Computed values

Formula; Symmetry; System; Theory; Remark; Result
monoclinic ZrO2; P21/c; Ga on Zr's site next to Hf on Zr's site, charge 0, spin 1/2, about C1 symmetry, nucleus: Zr with 7 O at 2.03 to 2.28 Å, 2.28 Å from the atom with the most spin; HSE; "a lower, rearranged state exists; the sign means little, as η is near 1"; "quadrupole coupling eQVzz/h of ⁹¹Zr -27.8 MHz; field-gradient asymmetry η 0.91"
polar o-phase (Pca21) Hf0.5Zr0.5O2 (011) film with 8 layers of metal ions and vacuum on both sides; -; polar c axis, alternating Hf and Zr planes, under +1.5% biaxial strain, clean surfaces; r2SCAN+rVV10; "not checked against measurements; it may have no barrier to the lower form; only metastable"; vacuum level at the polarization's positive face minus that at its negative face -1.64 eV
Cr impurity at the Sigma 11 (113) symmetric tilt boundary about [1-10] in fcc Ir; -; on the most open Ir site of the GB, 1 solute/0.86 nm²; r²SCAN; this method missed its lab check; segregation energy from a substitutional site in bulk Ir (negative if bound) 0.13 eV
amorphous Al2O3 on amorphous InGaZnO4; -; "Al atom (bonded to 3 O at 1.72 to 1.87 Å and 1 N at 1.82 Å; bonded to the added N; 2.0 Å into the amorphous Al2O3 from the interface) at an O vacancy with added N (charge -1; 1.8 Å into the amorphous Al2O3 from the interface) in a stack"; r2SCAN ΔSCF on HSE06 geometries; "atoms' shifts narrowly missed their lab check; one small model of the interface; the frozen core made Al's shifts 12% off in test molecules"; core-level Al 2p binding-energy shift (relative to the mean line inside the amorphous Al2O3 without the defect) -1.23 eV
RuTi; Pm-3m; vacancy-mediated migration of antimony, replacing titanium, with a titanium-site vacancy as its partner; r²SCAN; this method missed its lab check; activation energy of diffusion at a fixed vacancy concentration 2.46 eV
polar orthorhombic Hf0.5Zr0.5O2 (space group Pca2_1) with 6.25% of the cations replaced by La and 6.25% by Ta; -; film orientation (001), biaxial strain -2%, one Hf14Zr14La2Ta2O64 SQS, switching path: uniform, polar ↔ spacer layer swap; HSE06 on r2SCAN+rVV10 geometries; not checked against measurements; switching barrier 43.4 meV per formula unit
4H-CSi; -; rhodium interstitial defect (Rh_i), 4H polytype, charge 0, spin 1/2, about C1 symmetry, nucleus: Si with 4 C at 1.85 to 2.01 Å and 1 Rh at 2.30 Å, 1.93 Å from the atom with the most spin; HSE; the isotropic part lacks core polarization; "principal ²⁹Si hyperfine value (smallest in size) 15.1 MHz; principal ²⁹Si hyperfine value (middle in size) 15.6 MHz; principal ²⁹Si hyperfine value (largest in size) 16.7 MHz"
amorphous In-Ga-Zn oxide (In:Ga:Zn = 1:2:1); -; "In atom (neighbours O at 2.07, 2.08, 2.08, 2.10 and 2.63 Å; nearest metal Ga at 2.97 Å; 2.81 Å from the defect) at interstitial H (charge +1; as a hydroxyl; nearest metals Ga at 2.3 Å, Ga at 2.4 Å, In at 2.8 Å, Ga at 2.9 Å and In at 3.0 Å)"; HSE06 ΔSCF on r2SCAN geometries; "not checked against measurements; a learned potential made the glass; includes a lasting rearrangement of the glass; without the cell's charged background, about 0.2 eV higher per unit of positive charge"; core-level In 3d binding-energy shift (relative to its element's mean in the defect-free film) 0.53 eV
antipolar Pbca HfO2 (001) slab in vacuum (6 cation layers); -; bare surfaces, (hkl) referred to 10.0 × 5.2 × 5.0 Å, 1 Si-for-Hf substitution per 52 Å² cell, dopants in the middle layers; one-shot HSE06 on r2SCAN+rVV10 orbitals and geometries; not checked against measurements; solution energy (taking up α-cristobalite and giving off monoclinic HfO2) 2.277 eV per Si
bare β-Si3N4(0001); -; "C atom (in C3H9Si; bonded to 3 H and Si; C-Si 1.87 Å) of the adsorbed product of the step SiMe3(NMe2) → SiMe3* + NMe2*, coverage 0.67 per nm²"; r2SCAN ΔSCF on r2SCAN+rVV10 geometries; "not checked against measurements; the surface is metastable, as it has a lower form; the product may have lower forms"; core-level C 1s binding-energy shift (relative to C bonded to 3 H and Si in gaseous SiMe3(NMe2)) 0.10 eV
antiparallel bilayer of boron phosphide in Ab Ac stacking; -; registry given bottom first, anions in caps; r2SCAN+rVV10; not checked against measurements; "energy relative to Ab Ba stacking -5.72 meV per unit cell; interlayer spacing between the facing atomic planes 3.964 Å"
α-quartz SiO2(0001) with 9.7 geminal SiOH/nm²; -; "gain peak (mostly the O-H stretch of hydrogen-bonded OH bonded to Si; the lower in wavenumber of 2 such) in the infrared difference spectrum (after less before, reacting groups only, field normal to the surface, 20 cm-1 line width) of the step O-H* + SiMe3(NMe2) → O-SiMe3* + HNMe2, A_cell = 1.4 nm²"; r2SCAN+rVV10; "such values missed their lab check in r2SCAN+rVV10; the product may have lower forms"; harmonic wavenumber 3338 cm-1
S3SeZn4; P-43m; chromium atom occupying a zinc lattice site (Cr_Zn), chemically ordered alloy, growth conditions giving the lowest formation energy, Δμ(Cr) = -0.06 eV, Δμ(Zn) = -0.14 eV with respect to elemental Cr and Zn; r2SCAN with HSE06 band edges; not checked against measurements; "formation energy with Fermi level at valence band top (charge +2) -0.30 eV; formation energy with Fermi level at valence band top (charge +1) -0.07 eV; formation energy with Fermi level at valence band top (charge 0) 0.97 eV; formation energy with Fermi level at valence band top (charge -1) 3.31 eV; formation energy with Fermi level at valence band top (charge -2) 7.05 eV; formation energy with Fermi level in mid gap 0.97 eV"
diffusion of the Ti vacancy along the coincidence interface of C54 TiSi2(001) with N-terminated wurtzite AlN(000-1); -; AlN strained 2.5% and 1.9% to fit a 4:9 ratio of surface cells at 0.1° rotation, in the setting with a shortest and c longest; GGA-PBEsol; "the same calculation in r2SCAN missed its lab check; an idealized interface"; segregation energy from the same defect in bulk TiSi2 (negative if bound) -1.93 eV
a single Cu adatom on Al(111) with Ni in a quarter of its top layer; -; -; GGA-PBEsol; "the same calculation in r2SCAN+rVV10 missed its lab check on metal adatoms; the adatom is metastable, as it's lower once it enters or rearranges the surface; the clean slab's structure differs between functionals; the added element's arrangement is assumed"; adsorption energy from the free atom (negative if bound) -4.707 eV
amorphous In-Ga-Zn-O (In:Ga:Zn = 2:1:3); -; "Zn atom (bonded to 4 O; 3.12 Å from the defect) at an O vacancy holding one H (charge -1; as H on metal; the missing O was bonded to 3 In and 1 Zn; nearest metals In at 2.0 Å, In at 2.1 Å, Zn at 2.4 Å, Zn at 3.2 Å and Zn at 3.2 Å)"; r²SCAN; "not checked against measurements; a learned potential made the glass; it may ionize in a larger cell; metals trap two of the electrons, and in HSE06 such forms are almost never as stable as charge +1; includes a lasting rearrangement of the glass; without the cell's charged background, about 0.2 eV higher per unit of positive charge; with the core hole its sign may differ"; "initial-state Zn 1s binding-energy shift (relative to its element's mean in the defect-free film) -0.28 eV; initial-state Zn 1s binding-energy shift (relative to the same atom without the defect) -0.08 eV"